TiI4 on Al-precovered (17.1 nm⁻²), Al-terminated Al3Ti(110), supercell area of 1.4 nm²; rev-vdW-DF2 (remark: an adsorbed state may be short-lived; it may split as it lands); shortest adsorbate-to-substrate Ti–Al bond distance: 2.72 angstrom; shortest adsorbate-to-substrate I–Al bond distance: 2.67 angstrom; longest Ti-I bond length in the adsorbate: 3.13 angstrom